We ran PBEsol on HSE06 geometries on As on N's site in wurtzite AlN (P63mc) (charge +3, spin 1/2, about C1 symmetry, nucleus: Al with 3 N at 1.83 to 1.84 Å and 1 As at 2.53 Å, 2.53 Å from the atom with the most spin) (remark: the isotropic part lacks core polarization) and found that its ²⁷Al isotropic hyperfine coupling constant is 6.89 MHz and its ²⁷Al anisotropic hyperfine constant b (A∥ = a + 2b) is 6.81 MHz.